Calculated properties

With r2SCAN, we obtain for Co4Ge4HfTi (Cmmm) a DOS near E_F (about ±0.2 eV) of 0.571 states/eV per atom.
Calculations on Cd3S6W (Fm-3m) with PBE yield a DOS near E_F (about ±0.2 eV) of 0.817 states/eV per atom.
Calculations on Br2MoN2W (P-6m2) (under 15 GPa pressure) with LDA yield a DOS near E_F (about ±0.2 eV) of 0.561 states/eV per atom.
Calculations on Sb2W (Pnnm) with PBEsol yield a DOS near E_F (about ±0.2 eV) of 0.797 states/eV per atom.
With WC, we obtain for NbO4Ta (Cmmm) a DOS near E_F (about ±0.2 eV) of 0.485 states/eV per atom.
Calculations on NiCo2Si6 (P-3m1) with rev-vdW-DF2 yield a DOS near E_F (about ±0.2 eV) of 0.236 states/eV per atom.
With PBE, we obtain for Co3Cu2Ni (Cm) ([010] axis strained uniaxially by +1%) a DOS near E_F (about ±0.2 eV) of 1.007 states/eV per atom, a spin polarisation in the vicinity of the Fermi level of -66.70 %, a maximum site-projected spin moment of 1.681 μB, an E_strained − E_unstrained of 0.609 meV/atom and a uniaxial normal stress (compression negative) of 1.938 GPa.
Calculations on Co2GeSi (P4/mmm) (using the Ru2GeSi cell parameters) with PBEsol yield a DOS near E_F (about ±0.2 eV) of 0.693 states/eV per atom, a mean Fermi velocity ⟨v_F⟩ of 3.011 10⁵ m/s, a spin polarisation in the vicinity of the Fermi level of -45.95 %, a maximum site-projected spin moment of 0.732 μB, a direction-averaged ω_p of 4.843 eV and a free-carrier plasma energy in the ab plane of 5.189 eV.
With r2SCAN, we obtain for TaMnRuAl (F-43m) (-1.5% biaxial strain in the (001) plane, other dimensions held) a DOS near E_F (about ±0.2 eV) of 0.708 states/eV per atom, a mean Fermi velocity ⟨v_F⟩ of 2.386 10⁵ m/s, a spin polarisation in the vicinity of the Fermi level of -94.41 % and a maximum site-projected spin moment of 1.069 μB.
With optB86b-vdW, we obtain for Ge5C3 (P3m1) (at 12 GPa) a DOS near E_F (about ±0.2 eV) of 0.256 states/eV per atom.
With PBEsol, we obtain for NbOS (Cmmm) a DOS near E_F (about ±0.2 eV) of 0.510 states/eV per atom.
Calculations on CdSc2SnO6 (P-6m2) (on the lattice of CdIn2SnO6) with rev-vdW-DF2 yield a DOS near E_F (about ±0.2 eV) of 0.072 states/eV per atom.
With LDA, we obtain for fluorite-type PtSn2 (Fm-3m) ((001)-plane biaxial strain: -2.4%) a DOS near E_F (about ±0.2 eV) of 0.331 states/eV per atom, a mean Fermi velocity ⟨v_F⟩ of 8.846 10⁵ m/s, an E_strained − E_unstrained of 11.27 meV/atom and an average in-plane normal stress (+ tensile, − compressive) of -3.665 GPa.
Calculations on Al5Mg2 (I4/mmm) (using the In2Al5 cell parameters) with r²SCAN+rVV10 yield a DOS near E_F (about ±0.2 eV) of 0.374 states/eV per atom.
With BLYP, we obtain for CaCrO6Y2 (R-3) ((0001)-plane biaxial strain: -1%) a DOS near E_F (about ±0.2 eV) of 0.563 states/eV per atom, a spin polarisation in the vicinity of the Fermi level of 100 % and a maximum site-projected spin moment of 1.875 μB.
Calculations on TaWN (P3m1) with PBE yield a DOS near E_F (about ±0.2 eV) of 0.606 states/eV per atom, a mean Fermi velocity ⟨v_F⟩ of 6.007 10⁵ m/s, a direction-averaged ω_p of 7.019 eV, a free-carrier plasma energy in the ab plane of 6.625 eV, a Drude plasma frequency for light polarized along c of 7.748 eV and a directionally averaged resistivity–mean free path product of 6.581 10⁻¹⁶ Ω m².
With LDA (VWN), we obtain for EuSe2Zn (R-3m) (remark: doubtful) a DOS near E_F (about ±0.2 eV) of 0.529 states/eV per atom and a spin polarisation in the vicinity of the Fermi level of 84.93 %.
With PBE, we obtain for Ag (Im-3m) a DOS near E_F (about ±0.2 eV) of 0.288 states/eV per atom, a mean Fermi velocity ⟨v_F⟩ of 13.70 10⁵ m/s, an elastic tensor component C11 of 82.95 GPa, an elastic tensor component C12 of 91.76 GPa and an elastic tensor component C44 of 52.99 GPa.
With LDA (VWN), we obtain for Co4Mn2SbSi (R-3m) a DOS near E_F (about ±0.2 eV) of 0.748 states/eV per atom, a spin polarisation in the vicinity of the Fermi level of -26.81 % and a maximum site-projected spin moment of 2.892 μB.
Calculations on a sheet of Ge2S2Se3SnTe with r2SCAN yield a DOS near E_F (about ±0.2 eV) of 0.201 states/eV per atom.
With AM05, we obtain for AlPd (R-3m) a DOS near E_F (about ±0.2 eV) of 0.274 states/eV per atom and a mean Fermi velocity ⟨v_F⟩ of 9.684 10⁵ m/s.
Calculations on BaLaO6Zr2 (Fm-3m) with PBEsol (remark: doubtful) yield a DOS near E_F (about ±0.2 eV) of 0.365 states/eV per atom.
Calculations on LaAl4 (I4/mmm) with LDA (VWN) yield a DOS near E_F (about ±0.2 eV) of 0.498 states/eV per atom.
With LDA, we obtain for NiAs-type SnCu (P63/mmc) (+0.5% uniaxial strain along [0001]) a DOS near E_F (about ±0.2 eV) of 0.322 states/eV per atom, a mean Fermi velocity ⟨v_F⟩ of 11.19 10⁵ m/s, an E_strained − E_unstrained of 0.289 meV/atom and a uniaxial normal stress (compression negative) of 0.808 GPa.